Calculated properties

Formula & System & Functional & Remark & Molybdenum 3d5/2 electron binding energy below the Fermi level after calibration against a single experimental peak [eV] & Mo 3d5/2 binding energy shift relative to the substrate peak [eV] \\
\hline
Mo(110), with half a layer of O in threefold hollows (2×1) & surface Mo atom (bonded to 2 O and 10 Mo, and to O of the adsorbate; 1.1 Å below the adsorbate-free surface's top heavy atom; one of 2 alike) beside intact adsorbed MoO2Cl2, coverage 0.89 per nm² & PBEsol ΔSCF on r²SCAN+rVV10 geometries & its lab check passed, but had no case like this; partly dissociated, with a bond stretched by over 18% & 228.33 & 0.43 \\